Calculated properties

HSE12s gives a (110)-oriented tetragonal Fe2Co surface (I4/mmm) (9.9 Å thick film) a calculated bandgap energy of 0.00 eV.
PBEsol gives a (10-10)-oriented rhombohedral MgY3N surface (R-3c) (3.9 Å thick film) a calculated bandgap energy of 0.00 eV.
r2SCAN predicts that a (010)-oriented monoclinic Cs2CaCd2S4 surface (C2/m) (8.4 Å thick film) has a calculated bandgap energy of 1.91 eV.
HSE06 gives the (110) surface of CaYS2 (P4/mmm) (8.3 Å film) a calculated bandgap energy of 0.00 eV.
r2SCAN+rVV10 predicts that the (100) surface of Sr2MnO3F (P4/nmm) (7.6 Å film) (remark: not the ground state) has a calculated bandgap energy of 0.51 eV.
PBEsol gives ZrSc2RhCu2Al3 (Amm2) a calculated bandgap energy of 0.00 eV.
HSE06 predicts that orthorhombic Mg2Pd5Al (Pbam) has a calculated bandgap energy of 0.00 eV.
LDA predicts that orthorhombic Ba2SeTe (Pmmn) has a calculated bandgap energy of 1.54 eV.
r2SCAN+rVV10 predicts that hexagonal Cu3Ge (P63/mmc) has a calculated bandgap energy of 0.00 eV.
HISS gives an ultrathin sheet of orthorhombic MoSeTe (Imm2) (2L) a calculated bandgap energy of 1.55 eV.
SCAN+rVV10 gives orthorhombic HfZrTi2As2 (Cmcm) a calculated bandgap energy of 0.00 eV.
r2SCAN+rVV10 predicts that a (001)-oriented tetragonal Sr3Ca4 surface (I4/mmm) (15.1 Å thick film) has a calculated bandgap energy of 0.00 eV.
HSE06 gives a (11-20)-oriented trigonal PtNi2Cu3 surface (P3m1) (6.5 Å thick film) a calculated bandgap energy of 0.00 eV.
Experiment gives bulk CoGe2 (phase not stated) a band gap of 0 eV (metallic, no gap). HSEsol predicts that the (101) surface of CoGe2 (I4/mcm) (7.5 Å film) has a calculated bandgap energy of 0.00 eV.
HSE06 predicts that tetragonal Fr2PtH2 (I4/mmm) has a calculated bandgap energy of 2.01 eV.
PBEsol+D3 predicts that the (110) surface of La3AuS6 (P-1) (10.7 Å film) has a calculated bandgap energy of 0.61 eV.